First-principles data

Compound & Space group & Method & R(450 nm) [%] & R(550 nm) [%] & R(633 nm) [%] & R(650 nm) [%] \\
\hline
filled β-Mn-type Mo$_{3}$Re$_{2}$C & - & DFT-r2SCAN & 56 & 62 & 62 & 63 \\
tetragonal Sc$_{2}$Mg$_{2}$AuHgZn$_{2}$ & P$\bar{4}$m2, no. 115 & DFT-r2SCAN & 48 & 38 & 49 & 51 \\
LaRh2Al9 & P6/mmm & DFT-r2SCAN & 58 & 62 & 65 & 65 \\
Ge2AsTe4 & C2/m & r2SCAN+rVV10 & 61 & 63 & 62 & 61 \\
monoclinic CeCoGa & C2/m, no. 12 & DFT-r2SCAN & 47 & 51 & 50 & 50 \\
rhombohedral Sc$_{4}$MgRh$_{2}$Pd & R$\bar{3}$m, no. 166 & DFT-r2SCAN & 34 & 42 & 44 & 45 \\
PtAu3Zn8 & Fmmm & DFT-r2SCAN & 73 & 77 & 79 & 79 \\
YGaGe & I41md & DFT-r2SCAN & 47 & 53 & 57 & 57 \\
tetragonal Sr$_{2}$MgPd$_{3}$Sn$_{4}$ & P$\bar{4}$m2, no. 115 & DFT-r2SCAN & 27 & 58 & 67 & 68 \\
rhombohedral CaPdCuGa & R3m, no. 160 & DFT-r2SCAN & 42 & 58 & 69 & 71 \\
tetragonal Nb$_{5}$W$_{3}$ & P4/mmm, no. 123 & DFT-r2SCAN & 56 & 57 & 59 & 59 \\
tetragonal Sr$_{2}$Zn$_{5}$Sn$_{3}$ & P4mm, no. 99 & DFT-r2SCAN & 54 & 57 & 55 & 54 \\
orthorhombic La$_{2}$Pd$_{4}$Al$_{3}$ & Cmce, no. 64 & DFT-r2SCAN & 47 & 51 & 54 & 55 \\
monoclinic Ba$_{2}$Rh$_{2}$Ge & C2/c, no. 15 & DFT-r2SCAN & 47 & 48 & 51 & 50 \\
hollandite-type KRu$_{4}$O$_{8}$ & - & DFT-r2SCAN & 18 & 21 & 31 & 33 \\
tetragonal Sr$_{2}$Rh$_{4}$PdSb$_{3}$ & P$\bar{4}$m2, no. 115 & DFT-r2SCAN & 46 & 52 & 50 & 51 \\